Calculations on a Br atom (bonded to Ti; accepting an H bond from O; one of 2 alike) of intact adsorbed TiBr4 on amorphous Al<sub>2</sub>O<sub>3</sub> bearing 7.2 OH groups per square nanometer (coverage 0.90 per nm²) with r2SCAN+rVV10 (remark: one small patch, and a learned potential made the glass; the surface is metastable, as it has a lower form; partly dissociated, with a bond stretched by over 18%; a bond of the surface opens) yield a Br–Ti bond length of 2.40 Å, a r(H···A) as hydrogen-bond acceptor from O–H of 2.29 Å and a height relative to the topmost heavy atom of the surface before adsorption of 1.6 Å.